Calculated properties

LDA gives C(N) in Ga4N3P (No. 215) (1 of 12 replaced) a substitution energy of 3.09 eV.

PBE gives the γ-lithium iron(III) oxide (001) surface (thickness t = 4.2 Å) (remark: not the ground state) a net moment of 1.07 μB per atom.